Simulation summary

r2SCAN+rVV10 predicts that Na3NbO4 in C2 has a heat of formation of -2.4 eV atom⁻¹.